DFT results

Ti5Nb (space group Pmm2) by PET-OMAD-S (machine-learned potential) => lowest q = 0 optical phonon frequency ν_opt (minus sign if imaginary) -91.19 cm⁻¹
GaAl2P3 (space group P3m1) by GFN1-xTB (tight binding) => lowest q = 0 optical phonon frequency ν_opt (minus sign if imaginary) 73.56 cm⁻¹
Ca3GeS (space group Pnma) by MACE-MPA-0 (machine-learned potential) => lowest q = 0 optical phonon frequency ν_opt (minus sign if imaginary) 52.00 cm⁻¹
PtNi4Si10 (space group R-3m) by SevenNet-0 (machine-learned potential) => lowest q = 0 optical phonon frequency ν_opt (minus sign if imaginary) 25.72 cm⁻¹
In3As2Sb (space group P3m1) by SevenNet-l3i5 (machine-learned potential) => lowest q = 0 optical phonon frequency ν_opt (minus sign if imaginary) 31.93 cm⁻¹
orthorhombic RuB2, under uniaxial strain of -1% in the [001] direction by r²SCAN => lowest q = 0 optical phonon frequency ν_opt (minus sign if imaginary) 139.0 cm⁻¹
Y2Ni8GaAl (space group Cmmm) by PET-OMat-S (machine-learned potential) => lowest q = 0 optical phonon frequency ν_opt (minus sign if imaginary) 95.09 cm⁻¹
CuZnS2 (space group P3m1), (0001)-plane biaxial strain: +1% by PET-MAD-S 1.6 (machine-learned potential) => lowest q = 0 optical phonon frequency ν_opt (minus sign if imaginary) 71.08 cm⁻¹
MnCo7 (space group P4/mmm) by MEAM (force field) => lowest q = 0 optical phonon frequency ν_opt (minus sign if imaginary) 139.3 cm⁻¹
BaCd2P2 (space group P-3m1) by r²SCAN => lowest q = 0 optical phonon frequency ν_opt (minus sign if imaginary) 69.23 cm⁻¹
SnMoS4 (space group P-6m2), under uniaxial strain of +1.5% in the [0001] direction by LDA => lowest q = 0 optical phonon frequency ν_opt (minus sign if imaginary) 30.12 cm⁻¹
In6P4SbAs (space group Cm) by GGA-PBEsol => lowest q = 0 optical phonon frequency ν_opt (minus sign if imaginary) 44.19 cm⁻¹
Ti3Co3GeSi2 (space group P-62m) by MACE-MPA-0 (machine-learned potential) => lowest q = 0 optical phonon frequency ν_opt (minus sign if imaginary) 97.62 cm⁻¹
tetragonal perovskite BaTiO3, +1% strain along [001], no Poisson relaxation by MACE-MPA-0 (machine-learned potential) => lowest q = 0 optical phonon frequency ν_opt (minus sign if imaginary) -146.7 cm⁻¹
InGaSb2 (space group P3m1) by LDA => lowest q = 0 optical phonon frequency ν_opt (minus sign if imaginary) 31.96 cm⁻¹
SrNi2As2 (space group I4/mmm), +3% biaxial strain in the (001) plane by RPBE => lowest q = 0 optical phonon frequency ν_opt (minus sign if imaginary) 44.51 cm⁻¹
KTaO3 (space group Pm-3m), (111)-plane biaxial strain: +1.6% by GGA-PBEsol (remark: doubtful) => lowest q = 0 optical phonon frequency ν_opt (minus sign if imaginary) -49.25 cm⁻¹
HfO2 (space group P4_2/mnm), cell parameters taken from TiO2 by LDA => lowest q = 0 optical phonon frequency ν_opt (minus sign if imaginary) -228.8 cm⁻¹, orientationally averaged electronic relative permittivity εr,∞ 4.854, n∞ (orientational average) 2.203, birefringence n∥ − n⊥ relative to the optic axis 0.072 [experiment: unstrained HfO2 (phase not stated): electronic permittivity = 4 (from refractive index squared), refractive index = 1.95 (infrared)]
stibiocolumbite (SbNbO4), (001)-plane biaxial strain: -0.5% by GGA-PBEsol => lowest q = 0 optical phonon frequency ν_opt (minus sign if imaginary) 49.48 cm⁻¹, orientationally averaged electronic relative permittivity εr,∞ 6.436, n∞ (orientational average) 2.537 [experiment: unstrained SbNbO4 (stibiocolumbite, Pna21): refractive index = 2.3977 (single crystal, at 589 nm, least principal value)]
CoAl3 (space group Pm-3m), under uniaxial strain of -2.4% in the [111] direction by EAM (force field) => lowest q = 0 optical phonon frequency ν_opt (minus sign if imaginary) -31.09 cm⁻¹
HfZrO4 (space group P-4m2), +2.4% biaxial strain in the (001) plane by MACE-MPA-0+D3(BJ) (machine-learned potential) => lowest q = 0 optical phonon frequency ν_opt (minus sign if imaginary) -55.89 cm⁻¹
BaCaOS (space group R3m) by SevenNet-l3i5+D3(BJ) (machine-learned potential) => lowest q = 0 optical phonon frequency ν_opt (minus sign if imaginary) 96.68 cm⁻¹
GeSi7 (space group Pmm2), +1.5% shear strain between [100] and [010] by GGA-PBEsol => lowest q = 0 optical phonon frequency ν_opt (minus sign if imaginary) 102.8 cm⁻¹
MgAl2S4 (space group Fd-3m) by r²SCAN => lowest q = 0 optical phonon frequency ν_opt (minus sign if imaginary) 140.0 cm⁻¹